Calculated properties

Crystal & Space group & Method & Remark & Result \\
\hline
Ag$_{2}$Cu$_{2}$BiSb & P$\bar{4}$m2 & r2SCAN+rVV10 & doubtful: it includes the strain energy of another functional's geometry & ΔH$_{mix}$ relative to AgCuSb (F$\bar{4}$3m) and AgCuBi (F$\bar{4}$3m) 0.175 meV per atom \\
ZrHf3C4 & Pmmm & AM05 & - & atomic volume 12.3 Å^3/atom \\